First-principles data

r2SCAN gives an O atom (bonded to 1 In and 2 Ga at 1.89 to 2.19 Å) in low-density a-InGaZnO4 (ρ = 5.24 g/cm³) (defect-free, quenched sample 4) (remark: such values missed their lab check; a learned potential made the glass) a quadrupole coupling C_Q of ¹⁷O of 5.36 MHz and a field-gradient asymmetry η of 0.34.
r2SCAN+rVV10 predicts that the band of the bend of CH bonded to two C (the 3rd highest in wavenumber of 6 such; 2 modes per cell) at the reacting site after the step O-H* + SiPh(OMe)3 → O-SiPh(OMe)2* + MeOH on amorphous SiO2 surface carrying 4.1 × 10¹⁴ OH/cm² (1.5 nm² cell) (remark: such values missed their lab check in r2SCAN+rVV10; one small patch, and a learned potential made the glass; the product may have lower forms) has a harmonic wavenumber (intensity-weighted mean) of 1195 cm-1 and a harmonic wavenumber with D in place of H of 872 cm-1.
rev-vdW-DF2//r2SCAN+rVV10 gives HF-modified AlN(0001) (1.0 HF adsorbed per nm², top Al initially 75% NH2-capped and 25% NH3-capped) (1.00 nm² cell) (remark: the polar slab has an unscreened field) a shift of the vacuum level from the unmodified surface (against the potential deep in the slab) of 0.02 eV.
PBE0-D3(BJ)//ωB97X-D3(BJ) predicts that the gas-phase dissociative ionization e⁻ + Cu(acac)(CO) → Cu(CO) + acac⁺ (rearranged) + 2 e⁻ (acac: acetylacetonato) (remark: not checked against measurements) has a thermochemical threshold energy at 0 K of 12.70 eV.
r2SCAN+rVV10 predicts that the reaction MoO2Br* + H2 → MoHOBr(OH)* on N-MoO2Br* on amorphous Si3N4 (4.3 NH2 nm⁻², 4.3 NH nm⁻²) formed from MoO2Br2 and N-H* by HBr elimination (1.16 nm² cell) (remark: one patch of a glass that a learned potential made; the precursor's own reaction is doubtful; the slab has a lower form) has a H-O distance at the transition state (a bond that the reaction forms) of 1.12 Å, a Mo-H distance at the transition state (a bond that the reaction forms) of 1.92 Å, a H-H distance at the transition state (a bond that the reaction breaks) of 1.27 Å and a lower bound on the transition state's imaginary frequency of 1179 cm-1.
HSE06 predicts that monoclinic Ca4Pd4Si3 in C2/c, #15 (r2SCAN structure, axes b < c < a) has a mean Fermi velocity of 4.84 ×10⁵ m/s.
detailed balance with unit sticking on RPBE//rev-vdW-DF2 gives Ni(CO)4 on Ni-terminated delta-Ni2Si(100) (axes b < a < c) (remark: the same calculation in rev-vdW-DF2 missed its lab check on binding energies; some starts fell apart, so it may be short-lived) a log10 of the desorption rate constant in s⁻¹ (200 °C) of 7.1, a log10 of the desorption rate constant in s⁻¹ (300 °C) of 8.7 and a log10 of the desorption rate constant in s⁻¹ (400 °C) of 9.9.
ωB97M-V//ωB97X-D3(BJ) gives the gas-phase dissociation FeOCl2⁻ → FeCl2⁻ + O (remark: not checked against measurements; unsure, as CCSD(T) disagrees) a dissociation energy at 0 K of 3.95 eV.
PBE0-D3(BJ)//ωB97X-D3(BJ) predicts that the gas-phase dissociative electron attachment e⁻ + MoCl4(OEt) → MoCl4 + OEt⁻ (remark: not checked against measurements) has a thermochemical threshold energy at 0 K of 0.70 eV.
harmonic transition-state theory on rev-vdW-DF2 gives CH2OH* → CH2* + OH* on Ir(111) (remark: this method missed its lab check on barriers; further bonds break past the saddle) a log10 of the forward rate constant in s⁻¹ (200 °C) of 7.2, a log10 of the forward rate constant in s⁻¹ (300 °C) of 8.6, a log10 of the forward rate constant in s⁻¹ (400 °C) of 9.5 and a log10 of the backward rate constant in s⁻¹ (300 °C, per site at unit coverages) of 8.5.
ωB97M-V//ωB97X-D3(BJ) gives the reaction PdBr(g) + e⁻ → Pd⁺(g) + Br⁻(g) + e⁻ (remark: not checked against measurements; includes a large, rough spin-orbit shift) a thermochemical threshold energy at 0 K of 7.32 eV.
a collision-limit estimate on ωB97M(2)//PBE0-D3(BJ) gives the gas-phase reaction ReF3 → ReF2 + F (remark: not checked against measurements) a log10 of an upper bound on the high-pressure rate constant in s⁻¹ (200 °C) of -32.3, a log10 of an upper bound on the high-pressure rate constant in s⁻¹ (300 °C) of -23.7 and a log10 of an upper bound on the high-pressure rate constant in s⁻¹ (400 °C) of -17.7.
PBEsol at r2SCAN's lattice gives a nearest-neighbor N_{O}–H_{i} pair in C-type Sc2O3 (charge 0, C1 symmetry, local vibrational mode: the highest of 2, mainly a stretch of N-H) a harmonic wavenumber of 3139 cm-1.
r2SCAN+rVV10 gives a vacuum-separated Hf0.5Zr0.5O2 (001) slab containing 4 cation layers and constructed from the monoclinic structure (space group P21/c) (Hf and Zr in alternate planes, in-plane lattice relaxed, with areas as cut, bare) (remark: this method missed its lab check; the film left that phase as it relaxed, and what it became depends on the search) a change from the bulk in the spacing between cation layers 1 and 2 (counted from the surface, mean of both faces) of -6.7 % and a change from the bulk in the spacing between cation layers 2 and 3 (counted from the surface, mean of both faces) of 10.6 %.
HSE06 on r2SCAN geometries predicts that a Ga atom (neighbours O at 1.90, 1.91, 1.91, 1.97 and 2.01 Å; nearest metal Ga at 2.84 Å; 5.17 Å from the defect) at an O vacancy (charge +1; the missing O was bonded to 3 Ga; nearest metals Ga at 1.9 Å, Ga at 2.1 Å, Ga at 2.4 Å, Ga at 2.4 Å and Ga at 3.2 Å) in amorphous Ga-Zn-O with Ga:Zn = 5:1 (remark: not checked against measurements; a learned potential made the glass; this method's Ga and In couplings were 30 to 70% too small in two measured radicals; the isotropic part lacks core polarization; this form is never the stable one in HSE06) has an isotropic ⁶⁹Ga hyperfine coupling of 32.7 MHz, a principal ⁶⁹Ga hyperfine value (smallest in size) of 30.1 MHz, a principal ⁶⁹Ga hyperfine value (middle in size) of 30.6 MHz and a principal ⁶⁹Ga hyperfine value (largest in size) of 37.5 MHz.
PBE0-D3(BJ)//ωB97X-D3(BJ) gives gaseous La(iPrCp)3 (name: tris(isopropylcyclopentadienyl)lanthanum) (remark: not checked against measurements) a vertical ionization energy of 6.91 eV, an adiabatic ionization energy (the cation is rearranged) of 6.79 eV, an adiabatic electron affinity (the anion is rearranged) of 0.40 eV and an anion vertical detachment energy (the anion is rearranged) of 0.43 eV.